Calculations on Ti solute at the Σ13(510)[001] symmetric tilt grain boundary of fcc Cu (1.02 solute atoms per nm²) with RPBE (remark: the same calculation in r2SCAN missed its lab check) yield a minimum segregation energy over all sites, relative to the most stable bulk Cu site (negative if bound) of -0.65 eV.